| Formula | Space group | Case | Method | Remark | Result |
|---|---|---|---|---|---|
| the reaction Co(CO)3(NO)* → Co(CO)2(NO)* + CO* on Co/Si-terminated CoSi(100) precovered with 6.8 Cl per nm² | - | 1.17 nm² cell | harmonic transition-state theory on RPBE//rev-vdW-DF2 | the surface itself rearranges; the layer rearranges into a higher form than its reference, and a lower one may exist; may be too fast, as any rise to the separated fragments isn't counted | log₁₀ of the reaction probability per gas-surface collision at 300 °C, without blocking by the layer -27.3 |
| β-Si3N4 | P63/m | H on N's site, 2c (on the threefold axis) N site, charge -2, H relaxed off the site, like an interstitial beside a vacancy | r2SCAN | - | smallest eigenvalue of the on-site force-constant matrix of H 2.6 eV/Å²; on-site force constant of H along the intermediate principal axis 6.3 eV/Å²; largest eigenvalue of the on-site force-constant matrix of H 12.5 eV/Å² |
| Mo(NH2)(CO)4* on the Mo/N-terminated β-Mo2N(001) surface | - | - | optB88-vdW//rev-vdW-DF2 | the same calculation in rev-vdW-DF2 missed its lab check; a ligand is bound by another atom than usual | E_form (ref. Mo(s), CH4(g), H2O(g), NH3(g), H2(g)) 2.91 eV |
| the reaction MoO2(acac)2* → MoO2(acac)* + acac* on Mo(321) precovered with 7.8 O per nm² | - | 1.67 nm² cell, acac: acetylacetonate | harmonic transition-state theory on RPBE//rev-vdW-DF2 | DFT didn't follow the whole path; may be too fast, as any rise to the separated fragments isn't counted | log10 of the forward rate constant in s⁻¹ at 200 °C 0.4; log10 of the forward rate constant in s⁻¹ at 300 °C 2.6; log10 of the forward rate constant in s⁻¹ at 400 °C 4.1; log₁₀ of the reaction probability per gas-surface collision at 300 °C, without blocking by the layer -11.1 |
| Na_Zr substitutional defect in amorphous Ru50Zr50 | - | site-averaged | r2SCAN | not checked against measurements; a learned potential made the glass; only 1 site gave a value | substitutional formation energy referenced to bulk Na and bulk Zr 2.77 eV |
| Si0.5Ge0.5(001) channel strained to Si with HfO2/SiO2 as gate dielectric | - | Si atom (bonded to 1 H at 1.63 Å, 3 Ge at 2.36 to 2.53 Å and 1 Si at 2.37 Å; bonded to the added H; 6.2 Å into the Si0.5Ge0.5 from the Si0.5Ge0.5/SiO2 interface at the channel's upper face) at interstitial H (charge -1; 7.2 Å into the Si0.5Ge0.5 from the Si0.5Ge0.5/SiO2 interface at the channel's upper face) in a stack | HSE06 ΔSCF | atoms' shifts narrowly missed their lab check; one small model of the interface; the alloy is an ordered stand-in; the frozen core made Si's shifts 12% too large in test molecules | Si 2p core-level shift relative to the mean binding energy inside defect-free Si0.5Ge0.5 -0.41 eV |
| interstitial C near the interface of nitrided SiO2 on the polar faces of 4H-SiC | - | 0.6 Å into the amorphous SiO2 from interface 2, the C face, (000-1), of 4H-SiC against nitrided SiO2, bonded to 1 C + 1 O at charge +2, bonded to 1 C + 1 O + 1 Si at charge -2, Fermi level at the VBM of 4H-SiC, against graphite | r2SCAN | one site in one model; includes a wider rearrangement of the stack; not checked against measurements | defect formation energy in charge state +1 2.20 eV; defect formation energy in charge state 0 2.17 eV |
| α-cristobalite SiO2(101) surface with 4.9 single silanol groups per nm² | - | band of the bend of OH bonded to Si (mixed with the Si-O stretch of OH bonded to Si; motion of the slab's own bonds; the higher in wavenumber of 2 such; one mode per cell) at the reacting site before the step O-MoOCl3* + NH3 → O-MoOCl2(NH2)* + HCl (earlier: MoOCl4 binds at O-H and loses Cl as HCl), cell covering 1.6 square nanometres | r2SCAN+rVV10 | such values missed their lab check in r2SCAN+rVV10 | harmonic wavenumber 949 cm^-1 |
| Pd2Si | P-62m | migration of the In interstitial | PBEsol on r2SCAN geometries | not checked against measurements | migration energy along [001] 2.90 eV; solution energy at the highest saddle point, relative to bulk In 3.56 eV |
| clean wurtzite ZnO(10-10) | - | C atom (in C2H6N; bonded to 3 H and N; C-N 1.42 Å) of the adsorbed product of the step Hf(NMe2)4 → Hf(NMe2)3* + NMe2*, coverage = 0.75/nm2 | PBEsol ΔSCF on r2SCAN+rVV10 geometries | not checked against measurements; the product may have lower forms | C 1s CLS referenced to C bonded to 3 H and N in free Hf(NMe2)4, average of 8 like atoms -0.58 eV |
| SiHCl3* → SiHCl2* + Cl* reaction on Ni-precovered (22.9 Ni/nm²), Ni-terminated δ-Ni2Si(100) with axes b < a < c | - | 1.05 nm² of surface per periodic cell | harmonic transition-state theory on optB88-vdW//rev-vdW-DF2 | the same calculation in rev-vdW-DF2 missed its lab check on clean surfaces' barriers; an adsorbed state may be short-lived; it may split as it lands; the saddle is mainly another motion than the bond's breaking | log10 of the forward rate constant in s⁻¹ at 200 °C 10.1; log10 of the forward rate constant in s⁻¹ at 300 °C 10.5; log10 of the forward rate constant in s⁻¹ at 400 °C 10.8 |
| hydroxylated anatase TiO2(001) with 4.7 terminal OH/nm² | - | reaction O-H* + ZrCp(NMe2)3 → O-Zr(C5H5)(NMe2)2* + HNMe2 (first ligand exchange), cell cross-section 1.28 nm² parallel to the surface | RPBE//r2SCAN+rVV10 | not checked against measurements | E(separated products) − E(separated reactants) -0.47 eV; reaction energy ΔE, separated reactants → separated products, at the most favorable site found -0.79 eV; reaction energy to the adsorbed product state, referenced to the separated reactants, before desorption 0.48 eV; desorption energy of the gaseous product -0.95 eV |